{"compound": "reaction MoCl5* + Si* → MoCl4* + SiCl* on Si-terminated tetragonal MoSi2(112) precovered with 16.9 Si per nm²", "system": "cell cross-section 1.24 nm^2", "method": "harmonic transition-state theory on optB88-vdW//rev-vdW-DF2", "remark": "the same calculation in rev-vdW-DF2 missed its lab check on clean surfaces' barriers; the surface itself rearranges; the layer rearranges into a lower form than its reference; the layer has a lower arrangement that the search missed; may be too fast, as any rise to the separated fragments isn't counted", "log10 of the forward rate constant in s⁻¹ (200 °C, per site at unit coverages)": 5.0, "log10 of the forward rate constant in s⁻¹ (300 °C, per site at unit coverages)": 6.3, "log10 of the forward rate constant in s⁻¹ (400 °C, per site at unit coverages)": 7.3}